Simulation summary

| crystal | symmetry | system | functional | remark | average electron effective mass [m0] |
|---|---|---|---|---|---|
| C10H18Br2N4Se2Sn | P-1, no. 2 | - | r2SCAN+D3(BJ) | doubtful | 2.44 |
| Al2As3B4PSb2 | Cm, no. 8 | +3% uniaxial strain along [010] | PBEsol | doubtful: the gap is so narrow that the bands may be inverted | 0.33 |
| Bi2IInS4 | C2/m, no. 12 | - | HLE17 | - | 0.46 |
| Cs3GaO6Tl2 | C2/m, no. 12 | +1.5% biaxial strain in the (010) plane, other dimensions held | r2SCAN | - | 0.30 |
| In4Al3As6Sb | R3m | - | r2SCAN | - | 0.06 |
| Pt2S8SnTi | C2/m, no. 12 | +1.6% uniaxial strain along [001], other dimensions held | PBEsol | - | 0.37 |
| magnesium polonide | F-43m, no. 216 | - | HSE06 | - | 0.11 |
| Na2InAlSe4 | I-4 | - | OFR2 | - | 0.25 |
| PbGa2Te4 | Cccm | - | r2SCAN | - | 0.28 |
| As2Ba3Be3H3P | R3, no. 146 | +1.6% biaxial strain in the (10-10) plane | r2SCAN | doubtful | 0.79 |
| BBaS4Y | C2/m, no. 12 | on the lattice of BaBiBS4 | r2SCAN | - | 0.73 |
| thallium nitrite | P3_121, no. 152 | -1.2% biaxial strain in the (0001) plane | HSE06 | - | 1.05 |